Calculated properties

We ran r2SCAN meta-GGA on P on O's site in monoclinic HfO2 [P21/c] (on the O site with 4 Hf neighbours at a mean 2.20 Å, net spin 0 μB at charge +3 and 1 μB at charge +2, in a metastable form at charge +2) (remark: it has rearranged away from the named sites; one charge is never the lowest (negative U); from an extrapolated curve; such values missed their lab check) and found that its relaxation energy in charge state +2, from the equilibrium geometry of charge state +3 is 0.94 eV and its Huang–Rhys S of the final charge state +2 after a vertical transition at the geometry of charge state +3 is 30.
When a tin-on-silicon substitution in β-Si3N4 [P63/m] (net spin moment: 1 μB for charge -1, 0 μB for charge -2) is calculated with r2SCAN meta-GGA (remark: one charge is never the lowest (negative U); it has rearranged away from the named sites; such values missed their lab check), the relaxation energy in charge state -1, from the equilibrium geometry of charge state -2 is 1.12 eV and the relaxation energy in charge state -2, from the equilibrium geometry of charge state -1 is 2.69 eV.